| formula | space group | system | method | electronic DOS in a window of about ±0.4 eV centered on the Fermi energy [states/eV per atom] |
|---|---|---|---|---|
| Y8PtSe3S4 | R-3m, No. 166 | - | HSEsol | 0.387 |
| ScHfN2 | P63/mmc, No. 194 | point defect O_{N}, 1 in 16 | GGA-PBEsol | 0.280 |